Task: estimate the optB86b-vdW result for Bi4As2Se3 (P-3m1, No. 164).
Answer: exfoliation energy 23.4 meV/Å², depth of a free layer's highest filled level below the vacuum's 5.70 eV, net moment of a free layer 0 μB per nm², calculated excess of a free layer's least direct gap over its band gap 0.31 eV and calculated excess of a free layer's band gap over the crystal's 0.361 eV